First-principles data

## Br3 I3 Rb2 Sn1 [Fmm2], lattice parameters set to Cs2SnBr3I3 values
GGA-PBE results
mean Rb-site bond distance (CN = 12): 4.139 Å

## Nb1 O6 Rb2 Ta1 [Pm]
GGA-PBEsol results
mean Rb-site bond distance (CN = 12): 2.863 Å